formula, symmetry, functional, volume per atom [Å^3/atom]
SrCo3Ni2As3, Cmcm, GGA-PBE, 15.0
Gd₅Ge₂Sb₂, Cmce, PBE+U, 27.2